Relaxed structures from a DFT study of interstitial H at the Ga core of the 30° Shockley partial in GaP (F-43m)

They can include metastable forms and reference structures, such as a clean host or a free molecule. Learned potentials proposed many of the starting structures, and made any amorphous part.

The defect in the dipole's cell (Ga288HP288, charge -1), relaxed in r2SCAN:
577
Lattice="20.6184 -18.908 0.9328 19.5518 18.908 -0.8187 0 0 15.4207" pbc="T T T"
P 12.014 9.037 -0.343
Ga 27.619 9.83 -0.277
P 16.534 5.895 -0.173
Ga 25.444 6.668 -0.196
P 18.738 9.033 -0.157
P 25.41 9.027 -0.202
Ga 14.26 9.819 -0.228
Ga 20.965 9.814 -0.152
P 14.281 12.178 -0.205
P 21.074 2.74 -0.064
Ga 16.601 3.54 -0.108
Ga 23.294 3.525 -0.088
P 23.225 5.885 -0.144
Ga 18.767 6.675 -0.143
P 20.965 12.174 -0.119
Ga 16.519 12.972 -0.128
Ga 23.185 12.957 -0.146
P 23.208 15.318 -0.074
Ga 21.187 0.382 0.049
P 16.588 15.333 -0.049
Ga 18.826 16.13 -0.023
P 12.472 -0.442 0.142
Ga 14.628 0.397 0.054
Ga 25.824 -2.755 0.232
Ga 12.491 -2.807 0.278
P 28.17 -6.674 0.391
P 30.437 -3.448 0.406
Ga 10.312 -6.058 0.451
Ga 30.415 -5.832 0.492
P 10.344 -3.743 0.456
P 8.066 -6.736 0.569
Ga 5.859 -2.791 0.687
Ga 32.722 -2.69 0.807
P 5.906 -0.413 0.822
Ga 3.755 0.421 0.928
P 39.64 -0.408 1.058
Ga 37.431 0.391 1.122
P 32.911 -0.348 1.204
P 4.056 2.769 1.155
Ga 6.325 3.539 1.218
P 6.381 5.899 1.319
Ga 33.158 3.601 1.437
P 33.198 5.954 1.475
Ga 8.637 6.657 1.5
P 9.214 -0.602 1.616
P 10.986 2.695 1.626
P 30.958 2.856 1.604
Ga 28.761 6.73 1.608
P 28.741 9.077 1.629
Ga 10.892 9.854 1.559
Ga 13.215 3.53 1.734
P 13.162 5.889 1.66
P 26.563 5.897 1.723
Ga 15.401 6.68 1.74
P 15.382 9.039 1.718
Ga 24.3 9.809 1.735
P 17.727 2.746 1.843
P 24.413 2.742 1.842
Ga 26.627 3.531 1.779
P 19.886 5.887 1.793
Ga 22.111 6.668 1.784
P 22.079 9.028 1.772
Ga 17.618 9.823 1.768
P 17.631 12.183 1.802
P 24.292 12.167 1.763
Ga 19.86 12.969 1.819
P 28.908 -0.423 1.904
Ga 24.548 0.381 1.944
Ga 19.953 3.529 1.852
P 19.912 15.331 1.9
Ga 22.137 16.128 1.882
P 15.652 -0.4 2.035
P 22.33 -0.405 1.977
Ga 11.305 0.374 1.995
Ga 17.865 0.392 1.993
P 18.008 -16.143 2.12
Ga 20.228 -15.348 2.088
P 20.232 -3.544 2.108
Ga 15.777 -2.758 2.134
Ga 22.458 -2.763 2.111
P 20.292 -12.985 2.164
Ga 15.86 -12.182 2.221
Ga 22.521 -12.202 2.175
P 15.865 -9.824 2.244
P 22.543 -9.84 2.202
Ga 24.778 -9.061 2.246
Ga 18.085 -9.044 2.203
P 18.064 -6.684 2.187
P 24.768 -6.7 2.22
Ga 20.288 -5.903 2.172
P 13.571 -3.56 2.222
P 26.955 -3.552 2.192
Ga 13.61 -5.92 2.263
Ga 27.005 -5.911 2.29
Ga 9.187 -2.889 2.308
Ga 29.201 -2.754 2.274
Ga 30.979 0.568 2.281
P 29.275 -9.875 2.394
Ga 11.417 -9.073 2.37
P 11.402 -6.722 2.398
P 31.524 -6.683 2.456
Ga 6.953 -5.961 2.51
P 6.972 -3.609 2.561
Ga 7.212 0.39 2.63
Ga 33.783 -5.926 2.651
P 33.854 -3.585 2.683
Ga 36.092 -2.782 2.827
P 2.73 -0.41 2.86
Ga 0.528 0.398 2.918
P 36.33 -0.418 3.031
H 31.743 -1.551 3.076
P 7.498 2.708 3.134
Ga 34.133 0.376 3.152
P 34.25 2.771 3.325
Ga 32.097 6.722 3.423
Ga 9.778 3.444 3.478
Ga 29.9 3.688 3.535
P 9.773 5.831 3.461
P 29.86 6.017 3.533
P 12.014 9.037 3.515
Ga 12.013 6.663 3.563
Ga 14.254 9.835 3.636
Ga 27.631 9.834 3.575
P 14.352 2.741 3.704
P 27.739 2.748 3.698
P 16.529 5.888 3.683
P 23.232 5.888 3.709
Ga 18.763 6.673 3.713
Ga 25.451 6.677 3.655
P 18.739 9.033 3.697
P 25.417 9.037 3.652
Ga 20.967 9.817 3.703
P 14.269 12.196 3.667
P 20.976 12.18 3.734
Ga 16.508 12.978 3.729
Ga 23.2 12.967 3.708
Ga 27.827 0.361 3.835
P 21.08 2.742 3.788
Ga 16.591 3.53 3.75
Ga 23.297 3.527 3.763
P 16.564 15.337 3.826
P 23.253 15.333 3.777
Ga 18.798 16.128 3.841
P 19.007 -0.402 3.913
P 25.62 -0.41 3.91
Ga 14.476 0.392 3.933
Ga 21.216 0.385 3.894
P 21.327 -16.142 4.011
Ga 23.563 -15.348 4.022
Ga 19.115 -2.759 4.027
P 12.232 -0.417 4.04
Ga 16.902 -15.345 4.065
P 16.961 -12.978 4.133
P 23.631 -12.99 4.106
Ga 19.181 -12.194 4.1
P 19.196 -9.831 4.128
Ga 21.423 -9.05 4.127
P 21.407 -6.69 4.109
Ga 16.951 -5.905 4.116
Ga 23.64 -5.911 4.134
P 23.583 -3.552 4.062
P 16.9 -3.547 4.057
Ga 12.438 -2.771 4.137
Ga 25.817 -2.764 4.092
Ga 25.872 -12.215 4.17
P 25.897 -9.855 4.188
Ga 14.756 -9.049 4.183
P 14.736 -6.694 4.175
P 28.134 -6.717 4.245
Ga 32.452 -2.492 4.248
P 12.544 -9.841 4.266
Ga 28.137 -9.078 4.295
Ga 10.258 -5.901 4.314
P 30.316 -3.58 4.263
P 10.22 -3.509 4.326
P 8.059 -6.719 4.424
Ga 30.373 -5.918 4.366
Ga 5.931 -2.791 4.535
P 6.186 -0.424 4.632
Ga 3.937 0.394 4.749
Ga 31.048 0.663 4.754
P 39.575 -0.409 4.932
Ga 37.37 0.393 5.006
P 4.088 2.756 5
P 33.092 -0.356 5.138
Ga 6.344 3.528 5.06
P 6.392 5.893 5.163
Ga 33.194 3.618 5.283
P 33.209 5.968 5.334
P 30.991 2.905 5.436
Ga 8.642 6.659 5.351
Ga 10.898 9.855 5.422
P 10.944 2.671 5.506
P 13.151 5.873 5.52
Ga 28.758 6.733 5.485
P 28.741 9.08 5.492
Ga 13.195 3.507 5.599
Ga 26.618 3.536 5.612
P 19.888 5.887 5.646
P 26.559 5.9 5.577
Ga 15.394 6.67 5.595
Ga 22.113 6.667 5.636
P 15.381 9.032 5.57
P 22.078 9.026 5.626
Ga 17.617 9.82 5.621
Ga 24.298 9.804 5.59
P 24.287 12.161 5.623
P 29.093 -0.356 5.732
P 17.732 2.746 5.694
P 24.406 2.742 5.697
Ga 19.956 3.529 5.704
P 17.632 12.18 5.651
Ga 19.862 12.968 5.669
P 19.92 15.33 5.742
Ga 22.144 16.133 5.721
P 15.673 -0.405 5.832
P 22.306 -0.408 5.847
Ga 17.879 0.391 5.814
Ga 24.514 0.381 5.82
Ga 20.216 -15.345 5.947
P 17.994 -16.14 5.981
P 20.288 -12.982 6.021
Ga 22.517 -12.193 6.032
P 18.063 -6.682 6.048
Ga 20.287 -5.903 6.032
P 13.574 -3.565 6.044
P 20.228 -3.545 5.97
Ga 15.779 -2.762 5.973
Ga 22.452 -2.764 5.971
Ga 11.176 0.365 6.045
Ga 15.869 -12.173 6.076
P 15.868 -9.817 6.105
P 22.544 -9.832 6.059
Ga 24.781 -9.051 6.105
Ga 18.088 -9.04 6.061
P 24.776 -6.688 6.078
Ga 13.614 -5.924 6.102
Ga 27.017 -5.893 6.145
P 26.974 -3.526 6.061
Ga 29.218 -2.704 6.108
P 29.28 -9.874 6.247
Ga 11.417 -9.077 6.192
P 11.405 -6.728 6.189
P 31.539 -6.686 6.312
Ga 6.947 -5.972 6.376
Ga 9.155 -2.887 6.375
Ga 33.774 -5.827 6.507
P 6.947 -3.624 6.454
P 33.754 -3.474 6.461
P 2.764 -0.403 6.649
Ga 36.01 -2.776 6.682
Ga 0.557 0.401 6.722
Ga 7.082 0.408 6.684
P 36.27 -0.403 6.933
P 7.461 2.736 7.011
P 9.156 -0.595 7.062
Ga 34.077 0.468 7.076
P 34.249 2.825 7.209
Ga 9.756 3.464 7.348
P 9.767 5.844 7.319
Ga 32.089 6.732 7.279
Ga 29.896 3.602 7.39
P 29.871 5.961 7.389
Ga 12.012 6.665 7.421
P 12.018 9.037 7.372
Ga 27.62 9.828 7.432
P 27.717 2.764 7.543
P 16.535 5.895 7.536
Ga 25.444 6.667 7.513
P 25.411 9.027 7.508
Ga 14.258 9.838 7.482
P 14.275 12.202 7.493
Ga 27.897 0.404 7.616
P 14.375 2.741 7.558
P 21.074 2.74 7.646
Ga 16.601 3.54 7.602
Ga 23.294 3.525 7.62
P 23.226 5.885 7.565
Ga 18.767 6.675 7.567
P 18.739 9.033 7.552
Ga 20.966 9.814 7.558
P 20.966 12.174 7.59
Ga 16.516 12.98 7.579
Ga 23.185 12.957 7.563
P 16.577 15.34 7.646
P 23.209 15.317 7.635
P 25.673 -0.397 7.736
Ga 18.818 16.131 7.685
P 18.968 -0.4 7.776
Ga 14.629 0.397 7.765
Ga 21.186 0.382 7.758
P 21.339 -16.14 7.855
Ga 16.913 -15.33 7.932
Ga 23.576 -15.345 7.864
P 16.883 -3.542 7.915
P 23.587 -3.545 7.919
Ga 19.101 -2.757 7.884
Ga 25.818 -2.752 7.947
P 12.473 -0.441 7.852
P 16.966 -12.968 7.992
P 23.642 -12.984 7.952
Ga 19.185 -12.188 7.958
Ga 25.886 -12.211 8.018
P 19.201 -9.827 7.984
P 25.914 -9.842 8.041
Ga 14.746 -9.045 8.04
Ga 21.427 -9.046 7.984
P 14.721 -6.686 8.033
P 21.412 -6.686 7.966
Ga 16.94 -5.901 7.974
Ga 23.644 -5.905 7.99
Ga 12.491 -2.807 7.988
P 12.524 -9.818 8.123
Ga 28.158 -9.051 8.146
P 28.166 -6.675 8.1
P 30.432 -3.454 8.101
Ga 10.313 -6.058 8.16
Ga 30.41 -5.837 8.188
P 10.344 -3.743 8.166
P 8.067 -6.738 8.279
Ga 5.859 -2.79 8.396
Ga 32.734 -2.712 8.455
P 5.907 -0.413 8.532
Ga 3.758 0.423 8.636
P 39.648 -0.408 8.77
Ga 37.442 0.393 8.823
P 32.878 -0.359 8.938
P 4.059 2.772 8.864
Ga 6.327 3.543 8.929
P 6.385 5.904 9.029
Ga 33.168 3.618 9.161
P 33.197 5.967 9.192
Ga 8.639 6.663 9.211
P 9.214 -0.602 9.326
P 10.987 2.696 9.337
P 30.959 2.888 9.322
Ga 28.759 6.733 9.323
P 28.74 9.08 9.342
Ga 10.896 9.863 9.27
Ga 13.216 3.529 9.446
P 13.164 5.889 9.372
P 26.562 5.897 9.433
Ga 15.403 6.681 9.448
P 15.385 9.041 9.422
Ga 24.3 9.808 9.445
Ga 26.623 3.531 9.487
P 19.887 5.887 9.503
Ga 22.112 6.668 9.493
P 22.079 9.027 9.482
Ga 17.62 9.824 9.477
P 17.633 12.184 9.506
P 24.292 12.167 9.473
Ga 19.862 12.969 9.527
P 28.896 -0.396 9.599
P 17.727 2.746 9.553
P 24.411 2.744 9.553
Ga 19.953 3.529 9.562
P 19.914 15.33 9.604
Ga 22.139 16.128 9.59
P 15.652 -0.399 9.745
P 22.328 -0.404 9.688
Ga 11.306 0.374 9.706
Ga 17.865 0.391 9.704
Ga 24.545 0.384 9.652
P 18.015 -16.142 9.832
Ga 20.234 -15.345 9.799
P 20.23 -3.543 9.821
Ga 15.776 -2.758 9.844
Ga 22.455 -2.762 9.826
P 20.296 -12.982 9.875
Ga 15.862 -12.178 9.933
Ga 22.526 -12.197 9.886
P 22.549 -9.835 9.913
Ga 18.086 -9.042 9.914
P 18.064 -6.683 9.899
P 24.777 -6.69 9.932
Ga 20.288 -5.902 9.885
P 13.57 -3.559 9.933
P 26.976 -3.537 9.911
Ga 30.955 0.623 9.95
P 15.865 -9.821 9.956
Ga 24.785 -9.052 9.957
Ga 13.609 -5.919 9.973
Ga 27.017 -5.897 10.001
Ga 9.187 -2.889 10.017
Ga 29.218 -2.717 9.951
P 29.28 -9.865 10.103
Ga 11.416 -9.071 10.081
P 11.401 -6.721 10.109
P 31.535 -6.667 10.155
Ga 6.953 -5.961 10.22
P 6.972 -3.608 10.27
Ga 7.213 0.391 10.34
Ga 33.79 -5.901 10.35
P 33.836 -3.54 10.411
Ga 36.101 -2.779 10.523
P 2.736 -0.41 10.569
Ga 0.538 0.401 10.625
P 36.343 -0.417 10.736
Ga 34.145 0.357 10.831
P 7.499 2.709 10.844
P 34.252 2.755 11.037
Ga 32.094 6.73 11.138
Ga 9.779 3.446 11.188
P 9.775 5.834 11.171
P 29.858 6.02 11.25
P 12.016 9.041 11.224
Ga 29.893 3.693 11.261
Ga 12.014 6.665 11.273
Ga 14.259 9.829 11.339
Ga 27.63 9.836 11.287
P 14.353 2.74 11.415
P 27.733 2.753 11.41
P 16.53 5.887 11.391
P 23.231 5.888 11.42
Ga 18.763 6.672 11.423
Ga 25.45 6.677 11.366
P 18.74 9.032 11.406
P 25.416 9.037 11.362
Ga 20.969 9.817 11.413
P 14.277 12.194 11.361
P 20.977 12.18 11.444
Ga 16.518 12.972 11.438
Ga 23.201 12.967 11.417
Ga 27.815 0.367 11.546
P 21.079 2.743 11.499
Ga 16.592 3.529 11.46
Ga 23.296 3.527 11.475
P 16.576 15.333 11.523
P 23.254 15.333 11.486
Ga 18.811 16.129 11.546
P 19.007 -0.401 11.624
P 25.614 -0.407 11.62
Ga 14.477 0.391 11.644
Ga 21.217 0.386 11.606
P 21.335 -16.138 11.72
Ga 23.571 -15.341 11.732
Ga 19.112 -2.759 11.739
Ga 16.904 -15.349 11.775
P 16.961 -12.981 11.843
P 23.641 -12.98 11.816
Ga 19.182 -12.195 11.81
P 19.197 -9.831 11.838
Ga 21.425 -9.048 11.837
P 21.41 -6.688 11.82
Ga 16.951 -5.905 11.828
Ga 23.643 -5.908 11.845
P 16.898 -3.547 11.768
P 23.59 -3.55 11.773
Ga 12.438 -2.771 11.848
Ga 25.825 -2.759 11.807
P 12.232 -0.417 11.75
Ga 25.883 -12.199 11.88
P 25.916 -9.833 11.898
Ga 14.756 -9.048 11.895
P 14.735 -6.693 11.886
P 12.542 -9.836 11.978
Ga 28.161 -9.044 12.004
P 28.173 -6.668 11.955
Ga 10.257 -5.899 12.025
Ga 30.419 -5.833 12.047
P 10.219 -3.507 12.037
P 30.444 -3.447 11.955
P 8.058 -6.717 12.135
Ga 5.931 -2.791 12.245
P 6.187 -0.423 12.342
Ga 32.743 -2.732 12.352
Ga 31.02 0.623 12.434
Ga 3.939 0.395 12.46
P 39.586 -0.409 12.638
Ga 37.384 0.396 12.707
P 4.09 2.758 12.71
P 33.072 -0.412 12.782
Ga 6.345 3.531 12.77
P 6.394 5.897 12.873
Ga 33.19 3.613 12.985
P 33.205 5.963 13.042
P 30.994 2.871 13.139
Ga 8.644 6.662 13.059
Ga 10.896 9.862 13.126
P 10.944 2.671 13.216
P 13.152 5.872 13.229
Ga 28.755 6.737 13.2
P 28.739 9.083 13.203
Ga 13.195 3.505 13.309
Ga 26.616 3.535 13.329
P 26.557 5.901 13.289
Ga 15.395 6.667 13.303
Ga 22.112 6.667 13.347
P 15.383 9.028 13.276
P 22.077 9.026 13.337
Ga 17.619 9.817 13.331
Ga 24.298 9.805 13.301
P 24.286 12.162 13.334
P 29.077 -0.345 13.449
P 17.732 2.747 13.405
P 24.405 2.743 13.409
Ga 19.956 3.529 13.416
P 19.888 5.887 13.357
P 17.635 12.178 13.362
Ga 19.865 12.967 13.379
Ga 22.147 16.133 13.431
P 15.674 -0.405 13.542
Ga 17.88 0.392 13.525
Ga 24.516 0.383 13.537
P 19.923 15.329 13.452
P 22.308 -0.407 13.559
P 18 -16.14 13.689
Ga 20.223 -15.343 13.656
P 20.291 -12.98 13.73
Ga 22.521 -12.19 13.742
Ga 20.287 -5.903 13.741
P 20.228 -3.545 13.679
Ga 15.778 -2.762 13.684
Ga 22.452 -2.764 13.68
Ga 15.867 -12.178 13.786
P 15.866 -9.821 13.815
P 22.549 -9.829 13.768
Ga 18.086 -9.042 13.771
Ga 24.787 -9.046 13.814
P 18.063 -6.683 13.758
P 24.786 -6.682 13.787
Ga 13.613 -5.923 13.814
P 13.574 -3.564 13.755
P 27.001 -3.52 13.765
Ga 29.25 -2.684 13.817
Ga 11.176 0.364 13.755
Ga 11.415 -9.074 13.905
P 11.403 -6.725 13.9
Ga 27.028 -5.885 13.857
P 29.281 -9.867 13.956
P 31.531 -6.669 14.016
Ga 6.947 -5.971 14.087
Ga 9.154 -2.887 14.086
Ga 33.784 -5.907 14.219
P 6.947 -3.624 14.165
P 33.828 -3.549 14.291
Ga 36.084 -2.767 14.393
P 2.764 -0.403 14.359
Ga 0.557 0.401 14.434
Ga 7.081 0.408 14.394
P 36.28 -0.401 14.627
P 7.46 2.736 14.721
P 9.155 -0.595 14.773
Ga 34.075 0.436 14.753
P 34.245 2.802 14.897
P 9.765 5.843 15.028
Ga 32.087 6.729 14.989
Ga 9.755 3.463 15.057
Ga 29.905 3.591 15.103
P 29.872 5.952 15.094
Ga 12.01 6.664 15.128
P 14.375 2.741 15.268
P 27.72 2.765 15.257
P 25.679 -0.397 15.449
Ga 27.904 0.407 15.356
P 18.969 -0.4 15.487
P 21.339 -16.14 15.566
Ga 16.907 -15.339 15.636
Ga 23.576 -15.345 15.575
P 16.883 -3.542 15.625
P 23.591 -3.546 15.622
Ga 19.102 -2.757 15.594
P 16.963 -12.975 15.701
P 23.642 -12.984 15.662
Ga 19.182 -12.192 15.667
Ga 25.886 -12.211 15.729
P 19.2 -9.83 15.693
Ga 21.426 -9.048 15.693
P 14.721 -6.688 15.743
P 21.412 -6.687 15.674
Ga 16.94 -5.902 15.684
Ga 23.645 -5.906 15.698
P 12.524 -9.82 15.832
P 25.915 -9.842 15.751
Ga 14.745 -9.047 15.75
Ga 28.16 -9.051 15.86
